Formula & Theory & Remark & Harmonic lattice specific heat C_V at 100 K [J/(g K)] & Harmonic lattice specific heat C_V at 150 K [J/(g K)] & Harmonic lattice specific heat C_V at 200 K [J/(g K)] & Harmonic lattice specific heat C_V at 250 K [J/(g K)] & Harmonic lattice specific heat C_V at 300 K [J/(g K)] & Harmonic lattice specific heat C_V at 400 K [J/(g K)] \\
\hline
glassy Si0.62Mg0.38O0.572N0.699 & r2SCAN+rVV10 & a learned potential made the glass & 0.227 & 0.396 & 0.543 & 0.665 & 0.765 & 0.909 \\